## the second transition state in the aqueous oxidation of the Si-H bond of SiH(GeH3)2-H (a cluster model of SiGe) by H2O2 with HF, 3 further explicit waters, etchant at 1 mol/L, its parts already together, multistep oxidation; at this point: H-O forms, Si-H breaks and O-O breaks
ωB97M-V/SMD//B3LYP-D4 results
Si-H Wiberg bond order (bond to the leaving group): 0.71
central Si atomic charge (IAO): 0.56 e
IAO partial charge of the leaving hydrogen atom: -0.12 e

## the intermediate in the aqueous oxidation of the Si-H bond of SiH2(SiH3)-H (a cluster model of silicon) by H2O2 with NH3, 3 further explicit waters, etchant at 1 mol/L, its parts already together, multistep oxidation; at this point: adduct
ωB97M-V/SMD//B3LYP-D4 results
Si-H Wiberg bond order (bond to the leaving group): 0.90
central Si atomic charge (IAO): 0.51 e
IAO partial charge of the leaving hydrogen atom: -0.18 e
Wiberg bond order of the new Si–O bond: 0.29